First-principles data

1. rhombohedral perovskite LAO, Si_Al-V_O complex, charge +1, atom: Al with 5 O at 1.84 to 1.88 Å, 2.0 Å from the defect: HSE06 ΔSCF on r2SCAN geometries (remark: such values missed their lab check, which had only other elements) Al 2p BE shift vs. pristine crystal -0.11 eV
2. diamond-cubic Ge (Fd-3m), Al on Ge's site next to interstitial Li, at the measured lattice, charge 0, atom: Al with 4 Ge at 2.41 to 2.49 Å and 1 Li at 2.55 Å, part of the defect: r2SCAN ΔSCF (remark: such values missed their lab check, which had only other elements; one k-point can split like atoms by about 0.3 eV) Al 2p core-level shift with respect to Al_Ge in the -1 charge state 0.39 eV, initial-state component of the Al 2p XPS chemical shift, referenced to aluminum substituting for germanium in the -1 charge state 0.39 eV, final-state contribution to the Al 2p core-level shift relative to Al on the Ge site in charge state -1 0.00 eV
3. amorphous ZrO₂ film on amorphous Al₂O₃, Al atom (bonded to 4 O at 1.76 to 1.95 Å and 1 Zr at 3.20 Å; 1.8 Å from the defect's centre; 1.0 Å into the amorphous Al2O3 from the interface) at an O vacancy (charge +1; spin moment 1 μB; 0.5 Å into the amorphous Al2O3 from the interface) in a stack: HSE06 ΔSCF (remark: atoms' shifts narrowly missed their lab check; one small model of the interface; the mean of any spin-split line; includes a move of the unpaired electrons, which photoemission may not show; the frozen core made Al's shifts 12% off in test molecules) Al 2p chemical shift from the average binding energy in the bulk-like region of the amorphous Al₂O₃ in the absence of the defect -0.73 eV
4. a-Al₂O₃ between two Mo(110) contacts (6.2 extra O/nm²), Al atom (bonded to 5 O at 1.79 to 2.01 Å and 1 Cl at 2.49 Å; bonded to the added Cl; 3.5 Å into the amorphous Al2O3 from the electrode's outer plane) at interstitial Cl (2.2 Å into the amorphous Al2O3 from the electrode's outer plane) in a stack: r2SCAN ΔSCF (remark: atoms' shifts narrowly missed their lab check; one small model of the interface; the stack has a lower, rebuilt form; includes a wider rearrangement of the stack; the frozen core made Al's shifts 12% off in test molecules) Al 2p CLS vs. the same atom with the defect absent -0.19 eV
5. Al₂O₃ film on (0001)-oriented 4H-SiC, Al atom (bonded to 3 O at 1.83 to 1.84 Å and 1 Al at 2.74 Å; 1.6 Å from the defect's centre; 4.3 Å into the amorphous Al2O3 from the interface at the Si face (0001) of 4H-SiC) at an O vacancy (charge 0; 2.9 Å into the amorphous Al2O3 from the interface at the Si face (0001) of 4H-SiC) in a stack: r2SCAN ΔSCF on HSE06 geometries (remark: atoms' shifts narrowly missed their lab check; one small model of the interface; the frozen core made Al's shifts 12% off in test molecules) Al 2p CLS vs. the same atom with the defect absent -1.10 eV
6. amorphous HfO₂ film on amorphous Al₂O₃, Al atom (bonded to 3 O at 1.78 to 1.80 Å and 1 Al at 2.70 Å; 1.5 Å from the defect's centre; 5.6 Å into the amorphous Al2O3 from the interface) at an O vacancy (charge 0; 4.2 Å into the amorphous Al2O3 from the interface) in a stack: PBEsol ΔSCF on HSE06 geometries (remark: atoms' shifts narrowly missed their lab check; one small model of the interface; the frozen core made Al's shifts 12% off in test molecules) Al 2p chemical shift from the average binding energy in the bulk-like region of the amorphous Al₂O₃ in the absence of the defect -0.98 eV, initial-state component of the Al 2p binding-energy shift, referenced to the average peak position inside the pristine a-Al₂O₃ -0.43 eV, final-state term in ΔEB(Al 2p), taking the interior mean of the defect-free amorphous Al₂O₃ as zero -0.55 eV
7. amorphous Al2O3 on amorphous SiO2, Al atom (bonded to 3 O at 1.78 to 1.86 Å and 1 Al at 2.67 Å; 1.6 Å from the defect's centre; 4.0 Å into the amorphous Al2O3 from the interface) at an O vacancy (charge -2; 5.2 Å into the amorphous Al2O3 from the interface) in a stack: HSE06 ΔSCF (remark: atoms' shifts narrowly missed their lab check; one small model of the interface; the frozen core made Al's shifts 12% off in test molecules) Al 2p chemical shift from the average binding energy in the bulk-like region of the amorphous Al₂O₃ in the absence of the defect -2.11 eV
8. Si₃N₄/Al₀.₂₅Ga₀.₇₅N stack with interfaces on the polar Al₀.₂₅Ga₀.₇₅N faces, Al atom (bonded to 1 H at 1.76 Å and 4 N at 1.93 to 1.98 Å; bonded to the added H; 5.8 Å into the Al0.25Ga0.75N from the interface at the metal face (0001) of Al0.25Ga0.75N) at interstitial H (charge -1; 5.1 Å into the Al0.25Ga0.75N from the interface at the metal face (0001) of Al0.25Ga0.75N) in a stack: r2SCAN ΔSCF on HSE06 geometries (remark: atoms' shifts narrowly missed their lab check; one small model of the interface; the frozen core made Al's shifts 12% off in test molecules) Al 2p CLS vs. the same atom with the defect absent -0.64 eV
9. Ti₃AlC(001)/a-HfO₂/Ti₃AlC(001) stack, Al atom (bonded to 1 N at 2.07 Å and 5 Ti at 2.65 to 3.00 Å; bonded to the added N; in the electrode's outer plane) at interstitial N (0.3 Å outside the electrode's outer plane) in a stack: LAK ΔSCF on r2SCAN geometries (remark: atoms' shifts narrowly missed their lab check; one small model of the interface; the stack's own moments are left out; the frozen core made Al's shifts 12% off in test molecules) Al 2p CLS vs. the same atom with the defect absent 0.48 eV
10. commensurately strained Al₀.₂₅Ga₀.₇₅N on (0001) GaN, Al atom (bonded to 3 N at 1.85 to 1.86 Å; 2.0 Å from the defect's centre; 3.5 Å into the Al0.25Ga0.75N from the interface at the N face (000-1) of GaN) at an N vacancy (charge +1; 4.1 Å into the Al0.25Ga0.75N from the interface at the N face (000-1) of GaN) in a stack: HSE06 ΔSCF (remark: atoms' shifts narrowly missed their lab check; one small model of the interface; the alloy is an ordered stand-in; the frozen core made Al's shifts 12% off in test molecules) Al 2p CLS vs. the same atom with the defect absent 0.82 eV
11. overlayer of Al₂O₃ on (001)-oriented In₀.₅Ga₀.₅As terminated by cations, Al atom (bonded to 4 O at 1.71 to 1.81 Å; 1.9 Å from the defect's centre; 1.9 Å into the amorphous Al2O3 from the interface) at an O vacancy (charge +2; at the interface) in a stack: HSE06 ΔSCF (remark: atoms' shifts narrowly missed their lab check; one small model of the interface; the alloy is an ordered stand-in; the frozen core made Al's shifts 12% off in test molecules) Al 2p CLS vs. the same atom with the defect absent 1.11 eV
12. zirconium silicate (I4₁/amd), Al_Si-F_O complex, charge 0, atom: Al with 3 O at 1.70 Å and 1 F at 1.76 Å, part of the defect: r2SCAN ΔSCF (remark: such values missed their lab check, which had only other elements) Al 2p core-level shift with respect to Al_Si in the -1 charge state 1.13 eV, initial-state component of the Al 2p XPS chemical shift, referenced to aluminum substituting for silicon in the -1 charge state 1.01 eV, final-state contribution to the Al 2p core-level shift relative to Al on the Si site in charge state -1 0.12 eV
13. ordered Hf₀.₅Zr₀.₅O₂ (Pc), Al_Hf-La_Hf complex, polar orthorhombic phase, Hf and Zr in alternate (001) planes, charge -2, atom: Al with 5 O at 1.83 to 2.15 Å, part of the defect: HSE06 ΔSCF on r2SCAN geometries (remark: such values missed their lab check, which had only other elements) Al 2p core-level shift with respect to Al_Hf in the -1 charge state -0.22 eV
14. Al₂O₃-covered GaN(0001), Al atom (bonded to 4 O at 1.73 to 1.82 Å; 3.2 Å from the defect's centre; 1.6 Å into the amorphous Al2O3 from the interface at the Ga face (0001) of GaN) at an O vacancy with added H (charge +3; 2.7 Å into the amorphous Al2O3 from the interface at the Ga face (0001) of GaN) in a stack: HSE06 ΔSCF (remark: atoms' shifts narrowly missed their lab check; one small model of the interface; the glass has partly ordered; includes a wider rearrangement of the stack; atoms move off their sites; the passivant doesn't stay bonded at the defect; the frozen core made Al's shifts 12% off in test molecules) Al 2p CLS vs. the same atom with the defect absent 0.81 eV
15. Al2O3 on Al0.25Ga0.75N(0001), Al atom (bonded to 1 H at 1.60 Å and 3 O at 1.72 to 1.80 Å; bonded to the added H; 4.3 Å into the amorphous Al2O3 from the interface at the Ga face (0001) of Al0.25Ga0.75N) at interstitial H (charge -1; 3.4 Å into the amorphous Al2O3 from the interface at the Ga face (0001) of Al0.25Ga0.75N) in a stack: r2SCAN ΔSCF on HSE06 geometries (remark: atoms' shifts narrowly missed their lab check; one small model of the interface; the glass has partly ordered; the frozen core made Al's shifts 12% off in test molecules; includes this model's interface dipole) Al 2p XPS peak shift towards higher binding energy from the mean peak position inside defect-free Al₀.₂₅Ga₀.₇₅N 1.00 eV
16. quartz-type germania, Al_Ge-Y_Ge complex, charge 0, atom: Al with 4 O at 1.70 to 1.87 Å, part of the defect: HSE06 ΔSCF on r2SCAN geometries (remark: such values missed their lab check, which had only other elements) Al 2p core-level shift with respect to Al_Ge in the -1 charge state 1.66 eV
17. amorphous Al₂O₃ film on amorphous InGaZn₄O₇, Al atom (bonded to 3 O at 1.76 to 1.78 Å and 1 N at 1.89 Å; bonded to the added N; 5.2 Å into the amorphous Al2O3 from the interface) at an O vacancy with added N (charge +1; 5.3 Å into the amorphous Al2O3 from the interface) in a stack: HSE06 ΔSCF (remark: atoms' shifts narrowly missed their lab check; one small model of the interface; the frozen core made Al's shifts 12% off in test molecules) Al 2p chemical shift from the average binding energy in the bulk-like region of the amorphous Al₂O₃ in the absence of the defect 0.34 eV
18. amorphous Al2O3 on amorphous In3GaZn2O8, Al atom (bonded to 3 O at 1.74 to 1.80 Å and 1 N at 1.80 Å; bonded to the added N; 0.4 Å into the amorphous Al2O3 from the interface) at an O vacancy with added N (charge -1; 0.1 Å into the amorphous In3GaZn2O8 from the interface) in a stack: PBEsol ΔSCF on HSE06 geometries (remark: atoms' shifts narrowly missed their lab check; one small model of the interface; the frozen core made Al's shifts 12% off in test molecules) Al 2p chemical shift from the average binding energy in the bulk-like region of the amorphous Al₂O₃ in the absence of the defect -0.89 eV, initial-state component of the Al 2p binding-energy shift, referenced to the average peak position inside the pristine a-Al₂O₃ -0.64 eV, final-state term in ΔEB(Al 2p), taking the interior mean of the defect-free amorphous Al₂O₃ as zero -0.25 eV
19. wurtzite zinc oxide, Al_Zn-Cu_Zn complex, charge 0, atom: Al with 4 O at 1.75 to 1.80 Å, part of the defect: HSE06 ΔSCF on r2SCAN geometries (remark: such values missed their lab check, which had only other elements) Al 2p core-level shift with respect to Al_Zn in the +1 charge state -0.66 eV
20. a-Al₂O₃ between two W(110) contacts (6.2 extra O/nm²), Al atom (bonded to 4 O at 1.83 to 1.92 Å and 1 W at 3.22 Å; 2.0 Å from the defect's centre; 2.8 Å into the amorphous Al2O3 from the electrode's outer plane) at an O vacancy (1.4 Å outside the electrode's outer plane) in a stack: PBEsol ΔSCF on r2SCAN geometries (remark: atoms' shifts narrowly missed their lab check; one small model of the interface; the stack has a lower, rebuilt form; the frozen core made Al's shifts 12% off in test molecules) Al 2p CLS vs. the same atom with the defect absent -0.54 eV, initial-state component of the Al 2p CLS vs. the same atom in the defect-free cell -0.07 eV, Al 2p chemical shift due to final-state effects, relative to the same atom in the defect-free system -0.47 eV
21. wurtzite AlN (P63mc), Be on Al's site next to a vacancy of N, charge +2, atom: Al with 4 N at 1.82 to 2.22 Å, 2.6 Å from the defect: HSE06 ΔSCF on r2SCAN geometries (remark: such values missed their lab check, which had only other elements) Al 2p BE shift vs. pristine crystal 1.39 eV
22. corundum (aluminum oxide), Y_Al-V_O complex, charge 0, atom: Al with 5 O at 1.84 to 2.01 Å, 1.9 Å from the defect: HSE06 ΔSCF on r2SCAN geometries (remark: such values missed their lab check, which had only other elements) Al 2p BE shift vs. pristine crystal -0.83 eV
23. amorphous Al₂O₃ film on a β-Ga₂O₃(2̄01) substrate, Al atom (bonded to 4 O at 1.80 to 1.88 Å; 1.9 Å from the defect's centre; 4.1 Å into the amorphous Al2O3 from the interface) at an O vacancy (charge +1; spin moment 1 μB; 4.4 Å into the amorphous Al2O3 from the interface) in a stack: HSE06 ΔSCF (remark: atoms' shifts narrowly missed their lab check; one small model of the interface; the glass has partly ordered; the mean of any spin-split line; the frozen core made Al's shifts 12% off in test molecules) Al 2p CLS vs. the same atom with the defect absent 0.31 eV